Simulation summary

## Hf₂Ta₃WC₆ (Cm), +2% isotropic strain within the (001) plane
DFT-PBE results
lattice parameter a: 14.17 Å
unit cell dimension b: 3.256 Å
length of lattice vector c: 6.313 Å
ρ: 13.57 g/cm3
average nearest-neighbor distance: 2.250 Å
distance from hafnium to the closest atom in its first coordination shell: 2.265 Å

## Ta₅Nb₂Ru₇ (P4/mmm), +1.5% isotropic strain within the (001) plane
DFT-PBEsol results
lattice parameter a: 3.067 Å
length of lattice vector c: 23.44 Å
ρ: 13.54 g/cm3
average nearest-neighbor distance: 2.699 Å
distance from tantalum to the closest atom in its first coordination shell: 2.643 Å
first-shell Ta bond distance (max.): 3.369 Å

## ZrTi₃O₈ (Pmmm)
DFT-PBEsol results
lattice parameter a: 3.027 Å
unit cell dimension b: 6.580 Å
length of lattice vector c: 6.602 Å
ρ: 4.582 g/cm3
average nearest-neighbor distance: 1.964 Å

## 4H-ZnS, +1% isotropic strain within the (0001) plane
DFT (LDA) results
lattice parameter a: 3.785 Å
length of lattice vector c: 12.20 Å
ρ: 4.277 g/cm3
average nearest-neighbor distance: 2.302 Å
distance from zinc to the closest atom in its first coordination shell: 2.299 Å
first-shell Zn bond distance (max.): 2.310 Å
experiment: unstrained ZnS (4H, P63mc): a = 3.82, c = 12.48 Å; unstrained ZnS (phase not stated): density 4.06 g/cm³ (298 K)